Crystal, Symmetry, System, Theory, Remark, Result
ferroelectric orthorhombic HfO2, -, "H interstitial neighboring La on the Hf site (H_i–La_Hf), charge +1, spin 1/2, about C1 symmetry, nucleus: O with 3 Hf at 2.03 to 2.15 Å, 4.54 Å from the atom with the most spin", r2SCAN on HSE06 geometries, "a lower, rearranged state exists; the electron may be partly the host's own", oxygen-17 quadrupole coupling constant (QCC) 1.27 MHz; spin density integrated over the atom's Voronoi cell 0.031 electrons
zircon (ZrSiO4), -, "P on the Si site (PSi), charge -2, spin 1/2, about C1 symmetry, nucleus: O with 2 Zr at 1.92 to 2.02 Å, 2.67 Å from the atom with the most spin", r2SCAN on HSE06 geometries, this charge is never the stable one, oxygen-17 quadrupole coupling constant (QCC) 1.31 MHz; spin density integrated over the atom's Voronoi cell 0.027 electrons
β-Ga2O3, C2/m, "Ca on Ga's site next to Fe on Ga's site, charge -1, spin 5/2, on the Ga site with 6 O at a mean 2.00 Å and the Ga site with 6 O at a mean 2.00 Å, about C1 symmetry, nucleus: O with 2 Ga at 1.82 to 1.92 Å and 1 Fe at 1.98 Å, 1.98 Å from the atom with the most spin", DFT-HSE06, "the sign means little, as η is near 1", oxygen-17 quadrupole coupling constant (QCC) 4.18 MHz; quadrupole asymmetry parameter 0.92
B4 ZnO, -, "Mg on the Zn site neighboring Cu on the Zn site (MgZn–CuZn), charge +1, spin 1, about C1 symmetry, nucleus: O with 1 Cu at 1.89 Å, 1 Mg at 1.97 Å and 2 Zn at 2.03 to 2.04 Å, 1.89 Å from the atom with the most spin", r2SCAN on HSE06 geometries, "the sign means little, as η is near 1", oxygen-17 quadrupole coupling constant (QCC) 3.11 MHz
alpha-Al2O3, -, "Sc on the Al site (ScAl), charge +1, spin 1/2, about C1 symmetry, nucleus: O with 4 Al at 1.89 to 2.07 Å, 2.39 Å from the atom with the most spin", r2SCAN on HSE06 geometries, -, oxygen-17 quadrupole coupling constant (QCC) -2.73 MHz; spin density integrated over the atom's Voronoi cell 0.262 electrons
anatase TiO2, No. 141, "N on the O site neighboring N on the O site (NO–NO), charge +1, spin 1/2, about Cs symmetry, nucleus: O with 3 Ti at 1.92 to 1.99 Å, 2.9 Å from the atom with the most spin, mean of 2 alike", r2SCAN on HSE06 geometries, this charge is never the stable one, oxygen-17 quadrupole coupling constant (QCC) -0.87 MHz; spin density integrated over the atom's Voronoi cell 0.019 electrons
ordered Hf0.5Zr0.5O2, No. 7, "S on the O site (SO), polar orthorhombic phase, Hf and Zr in alternate (001) planes, charge +1, spin 1/2, on the O site with 2 Hf and 1 Zr at a mean 2.11 Å, about C1 symmetry, nucleus: O with 2 Hf at 2.07 to 2.20 Å and 1 Zr at 2.17 Å, 2.6 Å from the atom with the most spin", DD-PBE0 on HSE06 geometries, "this charge is never the stable one; the sign means little, as η is near 1", oxygen-17 quadrupole coupling constant (QCC) -1.04 MHz
α-quartz SiO2, P3221, "Zr on Si's site next to interstitial Cu, charge 0, spin 1/2, about C1 symmetry, nucleus: O with 1 Si at 1.59 Å and 1 Zr at 2.00 Å, 2.44 Å from the atom with the most spin", r2SCAN on HSE06 geometries, this charge is never the stable one, oxygen-17 quadrupole coupling constant (QCC) -2.35 MHz; spin density integrated over the atom's Voronoi cell 0.111 electrons
monoclinic ZrO2, No. 14, "Y on the Zr site neighboring Nb on the Zr site (YZr–NbZr), charge -1, spin 1/2, about C1 symmetry, nucleus: O with 1 Zr at 2.01 Å, 1 Nb at 2.03 Å and 1 Y at 2.29 Å, 2.03 Å from the atom with the most spin", r2SCAN on HSE06 geometries, -, oxygen-17 quadrupole coupling constant (QCC) -1.65 MHz; spin density integrated over the atom's Voronoi cell 0.034 electrons
hexagonal La2O3, P-3m1, "Co on La's site, charge 0, spin 2, about Cs symmetry, nucleus: O with 1 Co at 1.83 Å and 3 La at 2.54 to 2.61 Å, 1.83 Å from the atom with the most spin, mean of 2 alike", r2SCAN on HSE06 geometries, -, oxygen-17 quadrupole coupling constant (QCC) -1.96 MHz; spin density integrated over the atom's Voronoi cell 0.297 electrons
cubic Y2O3, No. 206, "Si on the Y site neighboring N on the O site (SiY–NO), charge -1, spin 1/2, on the Y site with 6 O at a mean 2.28 Å, about C1 symmetry, nucleus: O with 4 Y at 2.21 to 2.30 Å, 4.17 Å from the atom with the most spin", DD-PBE0 on HSE06 geometries, "this charge is never the stable one; the sign means little, as η is near 1", oxygen-17 quadrupole coupling constant (QCC) 0.80 MHz
HfSiO4, No. 141, "H interstitial neighboring F on the O site (H_i–F_O), charge +1, spin 1/2, about C1 symmetry, nucleus: O with 1 Si at 1.64 Å and 2 Hf at 2.14 to 2.27 Å, 2.19 Å from the atom with the most spin", DFT-HSE06, "this charge is never the stable one; the sign means little, as η is near 1", oxygen-17 quadrupole coupling constant (QCC) -3.04 MHz; quadrupole asymmetry parameter 0.94
MgO, No. 225, "Na on the Mg site (NaMg), charge 0, spin 1/2, about Cs symmetry, nucleus: O with 6 Mg at 2.09 to 2.14 Å, 2.88 Å from the atom with the most spin", r2SCAN on HSE06 geometries, "HSE06, which gave the structure, may spread the hole too far; its structure isn't quite that of the measured centre", oxygen-17 quadrupole coupling constant (QCC) -0.84 MHz; spin density integrated over the atom's Voronoi cell 0.049 electrons
rutile SnO2, -, "Zn on the Sn site neighboring Al on the Sn site (ZnSn–AlSn), charge -2, spin 1/2, about Cs symmetry, nucleus: O with 1 Al at 1.96 Å and 2 Sn at 2.05 to 2.06 Å, 2.69 Å from the atom with the most spin, mean of 2 alike", r2SCAN on HSE06 geometries, -, oxygen-17 quadrupole coupling constant (QCC) 5.30 MHz; spin density integrated over the atom's Voronoi cell 0.034 electrons
argutite (GeO2), -, "Ni on the Ge site (NiGe), charge -1, spin 1/2, about D2h symmetry, nucleus: O with 3 Ge at 1.86 to 1.89 Å, 4.38 Å from the atom with the most spin, mean of 2 alike", r2SCAN on HSE06 geometries, -, oxygen-17 quadrupole coupling constant (QCC) 7.65 MHz; spin density integrated over the atom's Voronoi cell 0.008 electrons